Relaxed structures from a DFT study of Be at the Σ5 (310)[001] symmetric tilt grain boundary in fcc Cu

They can include metastable forms and reference structures, such as a clean host or a free molecule. Learned potentials proposed many of the starting structures, and made any amorphous part.

A periodic cell (BeCu159), relaxed in r2SCAN with the first 24 atoms held:
160
Lattice="7.1513 5.6536 0 -7.1513 5.6536 0 0 0 23.2678" pbc="T T T"
Cu 0.894 0.896 0
Cu -4.469 4.713 0
Cu -0.894 4.713 0
Cu 2.682 4.714 0
Cu -2.682 6.549 0
Cu 0.894 6.549 0
Cu 4.47 6.549 0
Cu -0.894 10.367 0
Cu -2.681 3.13 1.147
Cu 0.894 3.131 1.147
Cu -2.682 8.784 1.147
Cu 0.894 8.784 1.147
Cu -0.894 1.404 1.563
Cu -4.469 7.059 1.563
Cu -0.894 7.058 1.563
Cu 2.682 7.058 1.563
Cu -0.894 1.404 21.704
Cu -4.469 7.059 21.704
Cu -0.894 7.058 21.704
Cu 2.682 7.058 21.704
Cu -2.681 3.13 22.12
Cu 0.894 3.131 22.12
Cu -2.682 8.784 22.12
Cu 0.894 8.784 22.12
Cu -6.258 5.359 2.103
Cu -2.683 5.358 2.101
Cu 0.896 5.359 2.101
Cu 4.471 5.359 2.103
Cu -4.469 3.698 2.709
Cu -0.893 3.699 2.707
Cu 2.683 3.698 2.71
Cu -0.893 9.352 2.707
Cu 0.894 1.96 3.294
Cu -2.682 7.613 3.292
Cu 0.895 7.613 3.292
Cu 4.47 7.614 3.294
Cu -4.469 5.939 3.832
Cu -0.892 5.938 3.83
Cu 2.684 5.939 3.833
Cu 6.259 5.934 3.84
Cu -2.681 4.25 4.394
Cu 0.896 4.25 4.394
Cu 4.474 4.246 4.399
Cu 0.893 9.9 4.399
Cu -0.891 2.553 4.973
Cu 2.687 2.55 4.981
Cu -0.891 8.201 4.971
Cu 2.681 8.205 4.981
Cu 0.892 0.846 5.544
Cu -2.679 6.508 5.544
Cu 0.894 6.509 5.545
Cu 4.476 6.5 5.543
Cu -4.47 4.817 6.096
Cu -0.891 4.826 6.098
Cu 2.687 4.817 6.096
Cu -0.891 10.45 6.131
Cu -2.677 3.12 6.66
Cu 0.894 3.12 6.66
Cu -2.66 8.778 6.681
Cu 0.876 8.778 6.682
Cu -0.89 1.423 7.238
Cu -4.471 7.07 7.24
Cu 2.689 7.07 7.24
Cu -0.891 7.107 7.257
Cu -6.278 5.357 7.808
Cu -2.673 5.389 7.803
Cu 0.89 5.389 7.803
Cu 4.495 5.357 7.808
Cu -4.456 3.707 8.336
Cu -0.89 3.707 8.345
Cu 2.675 3.707 8.337
Be -0.889 9.363 8.337
Cu 0.897 1.955 8.924
Cu -2.67 7.641 8.909
Cu 0.889 7.641 8.909
Cu 4.472 7.608 8.924
Cu 6.26 5.927 9.504
Cu -4.46 5.96 9.524
Cu -0.891 5.969 9.539
Cu 2.68 5.96 9.524
Cu 4.486 4.255 10.036
Cu 0.886 9.911 10.037
Cu -2.677 4.252 10.064
Cu 0.895 4.252 10.065
Cu -0.889 8.23 10.428
Cu -0.891 2.511 10.478
Cu 2.692 2.532 10.477
Cu 2.679 8.186 10.477
Cu 0.903 0.956 11.623
Cu -4.472 4.767 11.619
Cu -0.89 4.758 11.625
Cu 2.695 4.766 11.618
Cu -2.671 6.607 11.603
Cu 0.892 6.605 11.605
Cu 4.468 6.608 11.618
Cu -0.89 10.434 11.623
Cu -0.889 8.184 12.743
Cu -0.888 2.529 12.774
Cu 2.692 2.532 12.772
Cu 2.683 8.185 12.771
Cu -2.68 4.258 13.186
Cu 0.903 4.258 13.185
Cu 4.478 4.258 13.188
Cu 0.896 9.911 13.187
Cu -4.466 5.957 13.723
Cu -0.89 5.959 13.719
Cu 2.686 5.957 13.723
Cu 6.261 5.958 13.729
Cu 0.901 1.966 14.331
Cu -2.671 7.618 14.326
Cu 0.893 7.618 14.325
Cu 4.473 7.62 14.331
Cu -4.468 3.704 14.916
Cu -0.89 3.706 14.915
Cu 2.688 3.704 14.916
Cu -0.89 9.353 14.909
Cu -6.254 5.38 15.454
Cu -2.678 5.38 15.453
Cu 0.898 5.38 15.453
Cu 4.474 5.38 15.455
Cu -0.89 1.419 16.018
Cu -4.464 7.071 16.016
Cu -0.89 7.069 16.018
Cu 2.683 7.07 16.016
Cu -2.679 3.116 16.599
Cu 0.898 3.116 16.599
Cu -2.677 8.768 16.598
Cu 0.896 8.768 16.598
Cu -4.468 4.815 17.167
Cu -0.892 4.814 17.167
Cu 2.684 4.815 17.167
Cu -0.891 10.467 17.165
Cu 0.897 0.848 17.721
Cu -2.679 6.5 17.721
Cu 0.897 6.5 17.721
Cu 4.472 6.501 17.721
Cu -0.892 2.547 18.289
Cu 2.684 2.546 18.288
Cu -0.892 8.199 18.289
Cu 2.683 8.2 18.288
Cu -2.681 4.245 18.871
Cu 0.896 4.245 18.871
Cu 4.472 4.245 18.87
Cu 0.895 9.898 18.87
Cu -4.469 5.936 19.435
Cu -0.893 5.935 19.435
Cu 2.683 5.936 19.435
Cu 6.259 5.936 19.434
Cu 0.895 1.958 19.973
Cu -2.68 7.612 19.973
Cu 0.895 7.612 19.973
Cu 4.471 7.612 19.973
Cu -4.47 3.697 20.559
Cu -0.894 3.696 20.559
Cu 2.682 3.697 20.558
Cu -0.894 9.35 20.559
Cu -6.256 5.358 21.165
Cu -2.681 5.358 21.165
Cu 0.895 5.358 21.164
Cu 4.471 5.358 21.165

A periodic cell (BeCu159), relaxed in r2SCAN with the first 24 atoms held:
160
Lattice="7.1513 5.6536 0 -7.1513 5.6536 0 0 0 23.2678" pbc="T T T"
Cu 0.894 0.896 0
Cu -4.469 4.713 0
Cu -0.894 4.713 0
Cu 2.682 4.714 0
Cu -2.682 6.549 0
Cu 0.894 6.549 0
Cu 4.47 6.549 0
Cu -0.894 10.367 0
Cu -2.681 3.13 1.147
Cu 0.894 3.131 1.147
Cu -2.682 8.784 1.147
Cu 0.894 8.784 1.147
Cu -0.894 1.404 1.563
Cu -4.469 7.059 1.563
Cu -0.894 7.058 1.563
Cu 2.682 7.058 1.563
Cu -0.894 1.404 21.704
Cu -4.469 7.059 21.704
Cu -0.894 7.058 21.704
Cu 2.682 7.058 21.704
Cu -2.681 3.13 22.12
Cu 0.894 3.131 22.12
Cu -2.682 8.784 22.12
Cu 0.894 8.784 22.12
Cu -6.257 5.357 2.099
Cu -2.681 5.357 2.099
Cu 0.894 5.357 2.099
Cu 4.47 5.357 2.098
Cu -4.468 3.697 2.706
Cu -0.894 3.697 2.706
Cu 2.683 3.697 2.704
Cu -0.893 9.351 2.704
Cu 0.893 1.957 3.289
Cu -2.681 7.611 3.289
Cu 0.895 7.61 3.289
Cu 4.47 7.611 3.291
Cu -4.469 5.935 3.828
Cu -0.892 5.935 3.827
Cu 2.684 5.934 3.828
Cu 6.258 5.934 3.829
Cu -2.68 4.245 4.392
Cu 0.896 4.243 4.389
Cu 4.471 4.244 4.388
Cu 0.894 9.897 4.389
Cu -0.892 2.545 4.973
Cu 2.683 2.546 4.969
Cu -0.89 8.2 4.969
Cu 2.684 8.199 4.973
Cu 0.892 0.845 5.537
Cu -2.68 6.502 5.534
Cu 0.9 6.498 5.536
Cu 4.471 6.498 5.54
Cu -4.471 4.813 6.09
Cu -0.886 4.813 6.09
Cu 2.686 4.811 6.095
Cu -0.892 10.464 6.096
Cu -2.68 3.111 6.657
Cu 0.897 3.114 6.66
Cu -2.68 8.773 6.652
Cu 0.895 8.767 6.66
Cu -0.889 1.415 7.243
Cu -4.475 7.071 7.229
Cu -0.881 7.071 7.229
Cu 2.683 7.068 7.243
Cu -6.264 5.375 7.806
Cu -2.678 5.375 7.786
Cu 0.908 5.376 7.806
Cu 4.473 5.379 7.806
Cu -4.471 3.699 8.337
Cu -0.884 3.699 8.336
Cu 2.683 3.7 8.353
Cu -0.886 9.353 8.353
Cu 0.899 1.966 8.939
Cu -2.677 7.612 8.884
Cu 0.897 7.621 8.939
Cu 4.474 7.616 8.924
Cu -4.475 5.947 9.493
Cu -0.879 5.948 9.493
Cu 2.685 5.963 9.544
Cu 6.262 5.962 9.544
Cu -2.677 4.268 10.044
Cu 4.474 4.249 10.053
Cu 0.895 4.25 10.095
Cu 0.901 9.904 10.095
Cu 2.725 2.49 10.49
Cu -0.902 2.55 10.489
Cu -0.929 8.144 10.491
Cu 2.699 8.204 10.489
Cu 0.873 0.957 11.62
Cu 2.703 4.744 11.63
Cu -4.419 4.84 11.625
Cu -0.933 4.842 11.625
Cu 0.924 6.612 11.618
Cu 4.474 6.607 11.637
Cu -0.905 10.399 11.63
Be -2.676 6.518 12.063
Cu -0.894 2.55 12.778
Cu 2.705 2.509 12.78
Cu -0.903 8.164 12.781
Cu 2.693 8.204 12.778
Cu -2.676 4.265 13.211
Cu 0.894 4.256 13.17
Cu 4.476 4.253 13.208
Cu 0.906 9.912 13.171
Cu 2.683 5.96 13.72
Cu 6.266 5.961 13.72
Cu -4.47 5.955 13.756
Cu -0.882 5.955 13.757
Cu 0.896 1.969 14.336
Cu 0.904 7.624 14.338
Cu 4.475 7.618 14.337
Cu -2.675 7.617 14.357
Cu -4.469 3.702 14.93
Cu -0.884 3.701 14.929
Cu 2.68 3.705 14.919
Cu -0.881 9.36 14.92
Cu -6.256 5.379 15.458
Cu -2.677 5.378 15.48
Cu 0.904 5.379 15.458
Cu 4.475 5.378 15.458
Cu -0.889 1.414 16.023
Cu -4.471 7.074 16.034
Cu -0.883 7.074 16.034
Cu 2.687 7.067 16.023
Cu -2.677 3.113 16.606
Cu 0.897 3.116 16.609
Cu -2.678 8.772 16.607
Cu 0.899 8.77 16.61
Cu -4.47 4.816 17.176
Cu -0.888 4.816 17.175
Cu 2.686 4.813 17.174
Cu -0.891 10.467 17.174
Cu 0.894 0.847 17.729
Cu -2.679 6.505 17.73
Cu 0.901 6.5 17.728
Cu 4.473 6.499 17.725
Cu -0.893 2.547 18.293
Cu 2.683 2.548 18.297
Cu -0.891 8.201 18.297
Cu 2.685 8.201 18.294
Cu -2.68 4.247 18.874
Cu 0.896 4.245 18.877
Cu 4.472 4.245 18.877
Cu 0.895 9.899 18.877
Cu -4.469 5.936 19.439
Cu -0.892 5.936 19.439
Cu 2.685 5.936 19.438
Cu 6.258 5.936 19.439
Cu 0.894 1.958 19.976
Cu -2.68 7.612 19.977
Cu 0.897 7.612 19.976
Cu 4.471 7.612 19.975
Cu -4.469 3.698 20.562
Cu -0.894 3.698 20.561
Cu 2.682 3.698 20.563
Cu -0.893 9.351 20.563
Cu -6.256 5.359 21.168
Cu -2.68 5.359 21.167
Cu 0.895 5.359 21.167
Cu 4.471 5.359 21.168

A slab (BeCu160), relaxed in r2SCAN with the first 24 atoms held:
161
Lattice="7.1513 5.6536 0 -7.1513 5.6536 0 0 0 35.08" pbc="T T F"
Cu -0.896 1.426 16.55
Cu -4.472 7.081 16.55
Cu -0.896 7.08 16.55
Cu 2.679 7.08 16.55
Cu -2.684 3.153 16.962
Cu 0.891 3.153 16.962
Cu -2.684 8.807 16.962
Cu 0.891 8.807 16.962
Cu 0.891 0.918 18.105
Cu -4.472 4.739 18.09
Cu -0.896 4.739 18.09
Cu 2.679 4.74 18.09
Cu -2.684 6.572 18.105
Cu 0.891 6.572 18.105
Cu 4.467 6.572 18.105
Cu -0.896 10.393 18.09
Cu -2.684 3.146 19.253
Cu 0.891 3.147 19.253
Cu -2.684 8.8 19.253
Cu 0.891 8.8 19.253
Cu -0.896 1.416 19.671
Cu -4.472 7.071 19.671
Cu -0.896 7.07 19.671
Cu 2.679 7.07 19.671
Cu -4.465 4.874 6.498
Cu -0.889 4.875 6.497
Cu 2.686 4.874 6.497
Cu -0.889 10.527 6.497
Cu 0.898 0.874 7.001
Cu -2.677 6.528 7.001
Cu 0.899 6.528 7.001
Cu 4.474 6.527 7.001
Cu -0.889 2.561 7.477
Cu 2.686 2.561 7.477
Cu -0.889 8.214 7.478
Cu 2.686 8.214 7.477
Cu -2.677 4.227 8.012
Cu 0.899 4.227 8.012
Cu 4.474 4.227 8.012
Cu 0.899 9.881 8.012
Cu -4.466 5.982 8.636
Cu -0.89 5.982 8.636
Cu 2.686 5.981 8.636
Cu 6.261 5.982 8.636
Cu 0.897 2.028 9.193
Cu -2.678 7.682 9.194
Cu 0.897 7.681 9.194
Cu 4.473 7.682 9.193
Cu -4.467 3.71 9.75
Cu -0.891 3.71 9.75
Cu 2.684 3.71 9.75
Cu -0.891 9.364 9.75
Cu -6.255 5.393 10.313
Cu -2.68 5.393 10.312
Cu 0.896 5.393 10.312
Cu 4.472 5.393 10.312
Cu -0.891 1.436 10.884
Cu -4.467 7.091 10.884
Cu -0.892 7.09 10.884
Cu 2.685 7.09 10.884
Cu -2.68 3.133 11.454
Cu 0.896 3.133 11.454
Cu -2.68 8.787 11.454
Cu 0.896 8.786 11.454
Cu -4.467 4.827 12.017
Cu -0.892 4.827 12.017
Cu 2.684 4.828 12.017
Cu -0.892 10.481 12.017
Cu 0.895 0.863 12.579
Cu -2.68 6.517 12.578
Cu 0.895 6.516 12.577
Cu 4.471 6.516 12.578
Cu -0.893 2.563 13.146
Cu 2.682 2.563 13.146
Cu -0.893 8.216 13.145
Cu 2.683 8.216 13.145
Cu -2.682 4.262 13.719
Cu 0.893 4.261 13.718
Cu 4.469 4.262 13.719
Cu 0.894 9.915 13.718
Cu -4.471 5.954 14.285
Cu -0.895 5.954 14.284
Cu 2.68 5.954 14.284
Cu 6.256 5.955 14.284
Cu 0.892 1.977 14.825
Cu -2.683 7.631 14.824
Cu 0.892 7.631 14.823
Cu 4.468 7.631 14.824
Cu -4.472 3.717 15.404
Cu -0.896 3.718 15.404
Cu 2.679 3.718 15.405
Cu -0.896 9.371 15.403
Cu -6.259 5.379 16.005
Cu -2.684 5.379 16.007
Cu 0.893 5.379 16.006
Cu 4.467 5.379 16.006
Cu -6.26 5.373 20.201
Cu -2.685 5.372 20.199
Cu 0.891 5.372 20.203
Cu 4.467 5.372 20.199
Cu -4.472 3.712 20.802
Cu -0.896 3.71 20.805
Cu 2.679 3.711 20.804
Cu -0.896 9.366 20.801
Cu 0.892 1.968 21.39
Cu -2.685 7.623 21.394
Cu 0.892 7.625 21.391
Cu 4.469 7.623 21.394
Cu -4.47 5.943 21.932
Cu -0.896 5.947 21.928
Cu 2.682 5.946 21.928
Cu 6.256 5.942 21.932
Cu 0.894 4.249 22.49
Cu -2.683 4.255 22.486
Cu 4.47 4.254 22.487
Cu 0.894 9.908 22.488
Cu -0.89 2.554 23.071
Cu 2.678 2.554 23.071
Cu -0.892 8.215 23.066
Cu 2.681 8.216 23.066
Cu 0.893 0.852 23.632
Cu -2.686 6.512 23.637
Cu 0.895 6.514 23.631
Cu 4.474 6.511 23.638
Cu -4.472 4.824 24.202
Cu -0.888 4.819 24.18
Cu 2.677 4.819 24.18
Cu -0.893 10.476 24.201
Cu -2.68 3.12 24.755
Cu 0.894 3.107 24.787
Cu -2.684 8.773 24.754
Cu 0.894 8.788 24.766
Cu -0.888 7.088 25.321
Cu 2.677 7.088 25.321
Cu -0.875 1.44 25.36
Cu -4.488 7.094 25.36
Cu -6.258 5.438 25.915
Cu -2.672 5.401 25.878
Cu 0.893 5.41 25.887
Cu 4.459 5.401 25.879
Cu -4.471 3.704 26.435
Cu -0.884 3.707 26.42
Cu 2.673 3.707 26.419
Cu -0.892 9.357 26.436
Be 0.896 2.028 26.98
Cu -2.665 7.607 27.048
Cu 4.456 7.606 27.049
Cu 0.895 7.616 27.061
Cu -4.405 5.907 27.597
Cu -0.887 5.938 27.598
Cu 2.676 5.938 27.598
Cu 6.195 5.906 27.597
Cu -2.643 4.223 28.068
Cu 0.895 4.216 28.055
Cu 4.433 4.222 28.07
Cu 0.896 9.91 28.116
Cu -0.844 2.544 28.523
Cu 2.633 2.543 28.522
Cu -0.894 8.255 28.578
Cu 2.684 8.255 28.577
Cu 0.895 0.927 28.949

A slab (BeCu159), relaxed in r2SCAN with the first 24 atoms held:
160
Lattice="7.1513 5.6536 0 -7.1513 5.6536 0 0 0 35.08" pbc="T T F"
Cu -0.896 1.426 16.55
Cu -4.472 7.081 16.55
Cu -0.896 7.08 16.55
Cu 2.679 7.08 16.55
Cu -2.684 3.153 16.962
Cu 0.891 3.153 16.962
Cu -2.684 8.807 16.962
Cu 0.891 8.807 16.962
Cu 0.891 0.918 18.105
Cu -4.472 4.739 18.09
Cu -0.896 4.739 18.09
Cu 2.679 4.74 18.09
Cu -2.684 6.572 18.105
Cu 0.891 6.572 18.105
Cu 4.467 6.572 18.105
Cu -0.896 10.393 18.09
Cu -2.684 3.146 19.253
Cu 0.891 3.147 19.253
Cu -2.684 8.8 19.253
Cu 0.891 8.8 19.253
Cu -0.896 1.416 19.671
Cu -4.472 7.071 19.671
Cu -0.896 7.07 19.671
Cu 2.679 7.07 19.671
Cu -4.465 4.874 6.498
Cu -0.89 4.874 6.497
Cu 2.686 4.873 6.498
Cu -0.889 10.527 6.498
Cu 0.899 0.874 7.001
Cu -2.677 6.527 7.001
Cu 0.899 6.527 7.001
Cu 4.474 6.527 7.001
Cu -0.89 2.56 7.477
Cu 2.686 2.56 7.478
Cu -0.889 8.214 7.478
Cu 2.686 8.214 7.478
Cu -2.677 4.227 8.012
Cu 0.898 4.227 8.013
Cu 4.474 4.227 8.013
Cu 0.898 9.88 8.013
Cu -4.466 5.982 8.636
Cu -0.89 5.981 8.636
Cu 2.685 5.981 8.636
Cu 6.261 5.981 8.636
Cu 0.897 2.028 9.194
Cu -2.678 7.681 9.193
Cu 0.897 7.681 9.194
Cu 4.473 7.681 9.194
Cu -4.467 3.71 9.751
Cu -0.892 3.71 9.751
Cu 2.684 3.71 9.751
Cu -0.891 9.363 9.751
Cu -6.255 5.393 10.313
Cu -2.679 5.393 10.312
Cu 0.896 5.393 10.312
Cu 4.472 5.393 10.312
Cu -0.891 1.436 10.884
Cu -4.467 7.09 10.884
Cu -0.891 7.09 10.884
Cu 2.684 7.09 10.884
Cu -2.68 3.133 11.454
Cu 0.895 3.133 11.454
Cu -2.68 8.786 11.454
Cu 0.896 8.786 11.454
Cu -4.467 4.827 12.018
Cu -0.892 4.827 12.018
Cu 2.683 4.827 12.017
Cu -0.892 10.481 12.018
Cu 0.895 0.863 12.579
Cu -2.68 6.516 12.579
Cu 0.895 6.516 12.579
Cu 4.471 6.516 12.579
Cu -0.893 2.562 13.145
Cu 2.683 2.562 13.145
Cu -0.893 8.216 13.145
Cu 2.683 8.216 13.145
Cu -2.682 4.261 13.719
Cu 0.893 4.261 13.719
Cu 4.469 4.261 13.718
Cu 0.893 9.915 13.718
Cu -4.471 5.954 14.285
Cu -0.895 5.954 14.285
Cu 2.68 5.954 14.285
Cu 6.256 5.954 14.285
Cu 0.892 1.977 14.824
Cu -2.683 7.631 14.825
Cu 0.892 7.631 14.825
Cu 4.468 7.631 14.824
Cu -4.472 3.718 15.404
Cu -0.896 3.718 15.403
Cu 2.679 3.718 15.404
Cu -0.896 9.372 15.404
Cu -6.259 5.379 16.005
Cu -2.684 5.379 16.006
Cu 0.892 5.379 16.006
Cu 4.468 5.379 16.006
Cu -6.261 5.373 20.203
Cu -2.686 5.373 20.199
Cu 0.892 5.373 20.199
Cu 4.467 5.373 20.203
Cu -4.474 3.713 20.803
Cu -0.897 3.715 20.798
Cu 2.681 3.713 20.803
Cu -0.897 9.367 20.8
Cu 0.893 1.971 21.392
Cu -2.684 7.622 21.391
Cu 0.892 7.623 21.391
Cu 4.467 7.624 21.392
Cu -4.47 5.945 21.931
Cu -0.895 5.944 21.929
Cu 2.682 5.946 21.932
Cu 6.257 5.94 21.935
Cu -2.682 4.258 22.485
Cu 0.894 4.259 22.485
Cu 4.473 4.252 22.494
Cu 0.89 9.905 22.494
Cu -0.893 2.563 23.057
Cu 2.687 2.56 23.068
Cu -0.894 8.21 23.062
Cu 2.677 8.214 23.068
Cu 0.889 0.854 23.63
Cu -2.679 6.517 23.638
Cu 0.89 6.518 23.638
Cu 4.475 6.508 23.63
Cu -4.471 4.818 24.189
Cu -0.895 4.829 24.194
Cu 2.683 4.819 24.189
Cu -0.894 10.454 24.227
Cu -2.678 3.124 24.75
Cu 0.89 3.124 24.75
Cu -2.661 8.786 24.787
Cu 0.872 8.786 24.788
Cu -0.894 1.441 25.319
Cu -4.476 7.087 25.319
Cu 2.689 7.087 25.319
Cu -0.894 7.13 25.351
Cu -6.273 5.393 25.877
Cu -2.678 5.408 25.881
Cu 0.888 5.408 25.882
Cu 4.483 5.393 25.877
Cu -4.453 3.707 26.426
Cu -0.894 3.704 26.434
Cu 2.666 3.707 26.427
Be -0.893 9.377 26.435
Cu -2.692 7.609 27.034
Cu 0.907 7.609 27.034
Cu 0.894 1.941 27.054
Cu 4.472 7.594 27.054
Cu -4.468 5.934 27.59
Cu -0.893 5.945 27.592
Cu 2.682 5.934 27.589
Cu 6.258 5.898 27.563
Cu 4.487 4.239 28.013
Cu 0.879 9.893 28.013
Cu -2.671 4.244 28.068
Cu 0.886 4.244 28.068
Cu -0.893 8.302 28.456
Cu -0.893 2.571 28.564
Cu 2.684 2.597 28.562
Cu 2.681 8.251 28.561

A slab (Cu159), relaxed in r2SCAN with the first 24 atoms held:
159
Lattice="7.1513 5.6536 0 -7.1513 5.6536 0 0 0 35.08" pbc="T T F"
Cu -0.896 1.427 16.55
Cu -4.472 7.08 16.55
Cu -0.896 7.08 16.55
Cu 2.679 7.08 16.55
Cu -2.684 3.153 16.962
Cu 0.891 3.153 16.962
Cu -2.684 8.807 16.962
Cu 0.891 8.807 16.962
Cu 0.891 0.918 18.105
Cu -4.472 4.74 18.09
Cu -0.896 4.74 18.09
Cu 2.679 4.74 18.09
Cu -2.684 6.572 18.105
Cu 0.891 6.572 18.105
Cu 4.467 6.572 18.105
Cu -0.896 10.393 18.09
Cu -2.684 3.146 19.253
Cu 0.891 3.147 19.253
Cu -2.684 8.8 19.253
Cu 0.891 8.8 19.253
Cu -0.896 1.417 19.671
Cu -4.472 7.07 19.671
Cu -0.896 7.07 19.671
Cu 2.679 7.07 19.671
Cu -4.465 4.874 6.496
Cu -0.89 4.874 6.497
Cu 2.686 4.874 6.495
Cu -0.89 10.528 6.496
Cu 0.898 0.874 6.999
Cu -2.678 6.528 7
Cu 0.898 6.528 7
Cu 4.473 6.528 6.999
Cu -0.89 2.561 7.476
Cu 2.686 2.561 7.476
Cu -0.89 8.215 7.476
Cu 2.685 8.215 7.475
Cu -2.678 4.227 8.011
Cu 0.898 4.227 8.011
Cu 4.473 4.228 8.011
Cu 0.898 9.881 8.011
Cu -4.466 5.982 8.635
Cu -0.891 5.982 8.635
Cu 2.685 5.982 8.634
Cu 6.261 5.982 8.634
Cu 0.897 2.028 9.192
Cu -2.679 7.682 9.192
Cu 0.897 7.682 9.192
Cu 4.472 7.682 9.192
Cu -4.468 3.71 9.749
Cu -0.892 3.71 9.749
Cu 2.684 3.711 9.75
Cu -0.892 9.364 9.749
Cu -6.255 5.393 10.311
Cu -2.68 5.393 10.311
Cu 0.896 5.393 10.311
Cu 4.471 5.393 10.311
Cu -0.892 1.437 10.882
Cu -4.467 7.09 10.883
Cu -0.892 7.09 10.883
Cu 2.684 7.09 10.883
Cu -2.681 3.133 11.453
Cu 0.896 3.133 11.453
Cu -2.68 8.787 11.453
Cu 0.895 8.787 11.453
Cu -4.468 4.828 12.017
Cu -0.892 4.828 12.017
Cu 2.683 4.828 12.017
Cu -0.893 10.482 12.017
Cu 0.895 0.863 12.577
Cu -2.681 6.516 12.578
Cu 0.895 6.516 12.578
Cu 4.47 6.516 12.578
Cu -0.893 2.562 13.143
Cu 2.682 2.562 13.144
Cu -0.893 8.216 13.144
Cu 2.682 8.216 13.144
Cu -2.683 4.261 13.717
Cu 0.893 4.261 13.718
Cu 4.469 4.261 13.718
Cu 0.893 9.915 13.718
Cu -4.472 5.955 14.285
Cu -0.896 5.955 14.284
Cu 2.68 5.955 14.285
Cu 6.256 5.955 14.284
Cu 0.892 1.978 14.824
Cu -2.684 7.631 14.824
Cu 0.892 7.631 14.824
Cu 4.467 7.631 14.825
Cu -4.472 3.718 15.403
Cu -0.896 3.717 15.403
Cu 2.679 3.718 15.403
Cu -0.896 9.371 15.404
Cu -6.259 5.379 16.006
Cu -2.683 5.379 16.005
Cu 0.892 5.379 16.005
Cu 4.468 5.379 16.005
Cu -6.261 5.372 20.201
Cu -2.686 5.372 20.2
Cu 0.893 5.372 20.2
Cu 4.467 5.372 20.2
Cu -4.473 3.711 20.804
Cu -0.897 3.712 20.802
Cu 2.681 3.711 20.805
Cu -0.896 9.362 20.808
Cu 0.892 1.968 21.396
Cu -2.683 7.622 21.394
Cu 0.893 7.621 21.393
Cu 4.468 7.622 21.395
Cu -4.472 5.943 21.934
Cu -0.894 5.942 21.929
Cu 2.683 5.943 21.936
Cu 6.257 5.941 21.935
Cu -2.685 4.256 22.488
Cu 0.896 4.256 22.488
Cu 4.472 4.253 22.494
Cu 0.892 9.905 22.493
Cu -0.894 2.562 23.065
Cu 2.684 2.558 23.07
Cu -0.894 8.206 23.074
Cu 2.68 8.211 23.07
Cu 0.891 0.855 23.641
Cu -2.681 6.512 23.638
Cu 0.892 6.512 23.637
Cu 4.47 6.51 23.641
Cu -4.474 4.82 24.202
Cu -0.895 4.825 24.194
Cu 2.684 4.82 24.201
Cu -0.895 10.464 24.206
Cu -2.685 3.13 24.76
Cu 0.895 3.13 24.761
Cu -2.675 8.776 24.771
Cu 0.885 8.777 24.771
Cu -0.894 1.439 25.322
Cu -4.472 7.092 25.332
Cu -0.895 7.101 25.349
Cu 2.683 7.093 25.332
Cu -6.268 5.4 25.895
Cu -2.684 5.417 25.892
Cu 0.896 5.417 25.892
Cu 4.48 5.4 25.895
Cu -4.47 3.708 26.442
Cu -0.893 3.7 26.433
Cu 2.684 3.709 26.442
Cu -0.893 9.323 26.515
Cu 0.889 1.95 27.055
Cu -2.65 7.628 27.079
Cu 0.865 7.628 27.078
Cu 4.478 7.604 27.055
Cu -0.893 5.929 27.561
Cu 6.259 5.934 27.592
Cu -4.45 5.955 27.601
Cu 2.664 5.955 27.6
Cu -2.672 4.253 28.073
Cu 0.887 4.253 28.073
Cu 4.454 4.268 28.062
Cu 0.913 9.922 28.062
Cu -0.892 2.592 28.576
Cu 2.665 2.601 28.565
Cu 2.701 8.254 28.565
